Computed values

When an unsupported (001) nanosheet comprising 12 cationic layers of orthorhombic Pca21-Hf0.5Zr0.5O2 ([001] polar axis, Hf and Zr on alternating atomic planes, pristine surfaces identified by the unrelaxed slab's polarization) is calculated with LDA on r²SCAN+rVV10 geometries (remark: not checked against measurements), the energy of the crystal that it was cut from relative to the bulk monoclinic (P21/c) phase is 43.9 meV per cation.

We ran HSE06 on r²SCAN+rVV10 geometries on a free-standing (110) film of 6 cation layers cut from tetragonal (P42/nmc) ZrO2 (indexed on a 3.6 × 3.6 × 5.2 Å cell, with 1 × (O replaced by 2 F) on each face per 26 Å² cell) (remark: not checked against measurements) and found that its energy of the crystal that it was cut from relative to the bulk monoclinic (P21/c) phase is 95.3 meV per cation.

When a substrate-free HfO2 film 6 cation layers thick, cut parallel to the (110) plane of the tetragonal P42/nmc crystal (indexed with a = 3.6 Å, b = 3.6 Å, c = 5.2 Å, slab cell relaxed in plane at fixed symmetry, per-area values normalized to the as-cut area, no adsorbates) is calculated with r²SCAN+rVV10 (remark: not checked against measurements), the energy of the crystal that it was cut from relative to the bulk monoclinic (P21/c) phase is 127.8 meV per cation.